Simulation summary

YZn2Ga2(100) surface in P4/nmm, no. 129 (4.1 Å slab) was studied in HSE12s, where its calculated energy band gap equals 0.0 eV.
ScTiCu4In2 in P4/mmm, no. 123 was studied in r2SCAN, where its calculated energy band gap equals 0.0 eV.
Within PBEsol, Au4Ag3Al(110) surface in P4/mmm, no. 123 (10.5 Å slab) is found to have a calculated energy band gap of 0.0 eV.
Within LDA, alpha-As2Te3 in C2/m is found to have a calculated energy band gap of 0.4 eV. When it is measured, the band gap is 1.0 eV (298 K).
Within BEEF-vdW, the (100) surface of Ag7Cu2 in C2/m (13.0 Å film) is found to have a calculated energy band gap of 0.0 eV.
AuCu8(110) surface in I4/mmm, no. 139 (10.9 Å slab) was studied in HSE06, where its calculated energy band gap equals 0.0 eV.
Within HSE06, PbTe2(001) surface in Pnnm, no. 58 (4.7 Å slab) is found to have a calculated energy band gap of 1.6 eV.
Within PBEsol, Cd4FeOSe4(100) surface in I-4, no. 82 (4.5 Å slab) is found to have a calculated energy band gap of 0.0 eV.
Ga5PSb4 in Imm2, no. 44 was studied in HLE17, where its calculated energy band gap equals 0.0 eV.
Al3B5N5P3 in Cm, no. 8 was studied in HSEsol, where its calculated energy band gap equals 1.5 eV.
The (100) surface of CaRh2GaSi in P4/nmm (8.2 Å film) was studied in HSE06, where its calculated energy band gap equals 0.0 eV.
Pt2Cu(0001) surface in P6_3/mmc, no. 194 (6.6 Å slab) was studied in HSE06, where its calculated energy band gap equals 0.0 eV.
The (100) surface of RbMnSe2 in I-4m2 (5.9 Å film) was studied in PBEsol, where its calculated energy band gap equals 0.0 eV.
Within PBEsol, a (100)-oriented slab of ScNi2B2C (scandium nickel borocarbide) (film thickness ~8 Å, plane indexed on the ordered lattice) is found to have a calculated energy band gap of 0.0 eV.
CoAu2Zn5(100) surface in I4/mmm, no. 139 (5.9 Å slab) was studied in HSE06, where its calculated energy band gap equals 0.0 eV.
Within HSE06, a (110)-oriented slab of BaVS3 (barium vanadium sulfide) (roughly 11 Å in thickness, outermost S sites occupied by O) (remark: doubtful) is found to have a calculated energy band gap of 1.0 eV.